When the reaction O-H* + O-Sn(NMe2)3* → (O)2Sn(NMe2)2* + HNMe2 (later ligand exchange; following O-H* + Sn(NMe2)4 → O-Sn(NMe2)3* + HNMe2; the grafted Sn is bonded to two O of the surface) on a-InGaZnO4 surface, OH coverage 6.9 nm⁻² (1.16 nm² cell) is calculated with rev-vdW-DF2//r2SCAN+rVV10 (remark: r2SCAN+rVV10 missed its lab check on barriers; one patch of a glass that a learned potential made), the activation energy barrier (E_a) is 0.59 eV.